{"formula": "L10 CoPt", "case": "double counting: fixed, kelvin: 600", "xc": "PBEsol+DMFT at 600 K with a fixed double counting, paramagnetic", "paramagnet's gap by DMFT [eV]": 0.0, "mass enhancement by DMFT": 3.0, "electronic heat capacity coefficient γ by DMFT, per formula unit [mJ/(mol K²)]": 41.9, "paramagnet's largest lasting local moment along one axis by DMFT [μB]": 1.4, "largest instantaneous local moment along one axis by DMFT [μB]": 1.84, "experimental value": "CoPt (phase not stated): band gap 0 eV (metallic, no gap)"}
{"formula": "IMnY", "sg": "P-3m1, No. 164", "case": "double counting: following, kelvin: 600", "xc": "PBEsol+DMFT at 600 K, paramagnetic", "paramagnet's gap by DMFT [eV]": 0.0, "mass enhancement by DMFT": 1.6, "electronic heat capacity coefficient γ by DMFT, per formula unit [mJ/(mol K²)]": 5.5, "paramagnet's largest lasting local moment along one axis by DMFT [μB]": 0.7, "largest instantaneous local moment along one axis by DMFT [μB]": 2.32}